Simulation summary

With r²SCAN, we obtain for the (111) surface of SnSiF6 (Fm-3m) (ending in half a plane of Sn over 3 F) a surface energy γ of 0.06 J m⁻².
Calculations on the (111) facet of purple gold (AuAl₂) (terminated by Al over Au) with r²SCAN yield a mean in-plane tensile surface stress of 0.5 N/m.
With r²SCAN, we obtain for the Ba₂LuO₄ (001) surface (I4/mmm) (terminated by O over Ba) a surface energy γ of 0.53 J m⁻².
Calculations on the point defect V(Ca) (q = 0) in CaPd₂Ge₂ (I4/mmm) (calcium chemical potential at its upper limit) with r²SCAN yield an unrelaxed defect formation energy of 3.51 eV and a net moment change of 0.0 μB.
Calculations on Ge on Si's site next to Ge on Si's site in beta-Si3N4 (P63/m) with HSE06 yield an E_b (Fermi level at the valence band maximum, positive = bound) of -0.05 eV, an E_b (Fermi level in the middle of the gap, positive = bound) of -0.05 eV and an E_b (neutral defects, positive = bound) of -0.05 eV.
Calculations on the CaP₄ (102̄) surface (P2₁/c) (terminated by P over P and Ca) with r²SCAN yield a mean in-plane tensile surface stress of -0.1 N/m.
Calculations on the point defect La(Ta) in monoclinic LaTaO₄ (P2₁/c) (growth conditions giving the lowest defect formation energy) with r2SCAN with HSE06 band edges (remark: further charges may be stable) yield a formation energy (charge 0, Fermi level at VBM) of 3.82 eV, a formation energy (charge -1, Fermi level at VBM) of 5.08 eV and a formation energy (charge -2, Fermi level at VBM) of 6.47 eV.
Calculations on the (Au(Si)–N(Si)) defect complex in Si with r²SCAN (remark: at or just beyond a band edge in HSE06) yield an ε(-/2-) − E_v of 0.94 eV.
With r2SCAN with HSE06 band edges, we obtain for the point defect Baᵢ in BaZn₂(PO₄)₂ (P2₁/c) (remark: further charges may be stable) an E_ZPL (hole capture, initial charge +1) of 4.18 eV, a lattice relaxation energy for hole capture by the +1 charge state of 2.37 eV, a free-to-bound emission peak (radiative hole capture, initial q = +1) of 1.82 eV and an emission linewidth at room temperature for hole capture by the +1 charge state of 0.90 eV.
Calculations on the point defect F(O) in Ba₆SnNb₄O₁₈ (R3̄m) (Wyckoff site 18h, x = 0.16, y = 0.84, z = 0.53, growth conditions giving the lowest defect formation energy) with r2SCAN with HSE06 band edges (remark: further charges may be stable) yield a formation energy (charge +1, Fermi level at VBM) of -2.66 eV and a formation energy (charge 0, Fermi level at VBM) of 1.29 eV.
Calculations on the La₄AsS₃ (101) surface (I4/mmm) (terminated by LaS over LaS and LaAs and, on the other side, terminated by LaS over LaAs) with r2SCAN+rVV10 yield a surface energy γ̄ (mean of top and bottom surfaces) of 1.11 J m⁻² and a tensile surface stress averaged over both faces and all in-plane directions of 0.8 N/m.
With r2SCAN+rVV10, we obtain for the MgMnSe₂ (112) surface (P4̄m2) (terminated by MgMnSe₂ over MgMnSe₂) an energy of occupied surface states above the valence band maximum of 0.28 eV, an energy separation of unfilled surface states below the conduction-band bottom of 0.12 eV and a mean in-plane tensile surface stress of 0.1 N/m.
With r2SCAN with HSE06 band edges, we obtain for the point defect N(S) in CuHg₂BS₄ (I4̄) an ε(+/-) − E_v of 0.35 eV and an E_c − ε(+/-) of 0.91 eV.
With r2SCAN+rVV10 with HSE06 band edges, we obtain for the point defect Sb(Sn) in SnSiSe₃ (P2₁/c) (remark: further charges may be stable) an E_ZPL (hole capture, initial charge -1) of 1.37 eV, a lattice relaxation energy for hole capture by the -1 charge state of 0.84 eV, a mean phonon energy of the q → q + 1 hole-capture transition with q = -1 of 9 meV, a S (Huang–Rhys, lower bound) for h⁺ capture at q = -1 of 90.5, a classical NMP hole-capture barrier (initial charge state -1) of 0.08 eV and a free-to-bound emission peak (radiative hole capture, initial q = -1) of 0.53 eV.
Calculations on As on F's site in BaZnAsF (P4/nmm) (in the growth that favours it most) with r2SCAN with HSE06 band edges yield a formation energy for E_F in the middle of the band gap of 3.20 eV.
With HSE06, we obtain for NbSe₂Cl₂ (P1̄) a theoretical monolayer bandgap E_g of 2.09 eV.